| Formula | Space group | Case | Method | Remark | Energy of formation [eV] |
|---|---|---|---|---|---|
| GeSi4Sn3 | P2 | neutral Ge-site vacancy, relative to the pure elements, supercell of 32 atoms | AM05 | doubtful: it includes the strain energy of another functional's geometry | 1.61 |